With r²SCAN, we obtain for Co4Ag3 in R-3m (+1.5% uniaxial strain along [11-20], other dimensions held) a nearest-neighbor distance averaged over all atoms of 2.514 Å, a shortest Ag–X distance (X in the first shell) of 2.689 Å and a distance from Ag to its farthest first-shell neighbor of 2.989 Å. Calculations on sodium lanthanum zirconium oxide (NaLaZr₂O₆) in R3 (on the lattice of NaLaTi2O6) with PBEsol yield a nearest-neighbor distance averaged over all atoms of 2.025 Å and an average Zr-site bond length (6 nearest neighbors) of 2.010 Å.